Simulation summary

r2SCAN+rVV10 gives a 4-atom Al cluster on TiN(111), with a full layer of NH in the places of the next N (remark: an idealized termination; this method missed its lab check; reactions weren't searched for, so a lower one may exist) a ΔE (surface-bond-breaking vs lowest-energy intact configuration) of -1.70 eV.
PBEsol ΔSCF on r2SCAN+rVV10 geometries predicts that an N atom (in C6H16N2Zr; bonded to 2 C and Zr; one of 2 alike) of the adsorbed product of the step O-H* + O-Zr(NEtMe)3* → (O)2Zr(NEtMe)2* + HNEtMe (earlier: Zr(NEtMe)4 binds at O-H and loses NEtMe as HNEtMe) on amorphous SiO2 with 4.1 OH per nm² (coverage 0.69 per nm²) (remark: its lab check passed, but had no case like this; one small patch, and a learned potential made the glass; the surface is metastable, as it has a lower form; the product may have lower forms) has a binding energy E_b of the nitrogen 1s level with respect to the vacuum level of the surface without adsorbates (calibrated to one measured line) of 403.42 eV.